Calculated properties

Compound; System; Method; Remark; Vertical CTL from q = +1 to q = 0 with respect to the Al0.25Ga0.75N VBM [eV]; E_relax after vertical transition (+1 → 0) [eV]; Vertical CTL from q = 0 to q = +1 with respect to the Al0.25Ga0.75N VBM [eV]; E_relax after vertical transition (0 → +1) [eV]; Mass-weighted structural difference between the equilibrium geometries in charge states +1 and 0 [amu^½ Å]
V_O near the interfaces of SiO2 on polar-terminated Al0.25Ga0.75N; 1.8 Angstrom into the amorphous SiO2 layer from interface 2, the N-face (000-1) Al0.25Ga0.75N/SiO2 interface, site bonded to 1 Ga, 1 Si; HSE06 hybrid DFT; "one site in one model; a metastable level; the defect moves or rebonds away from this site; not converged with the cell's size; this method missed its lab check; includes rebonding"; 4.09; 2.73; 0.04; 1.32; 13.5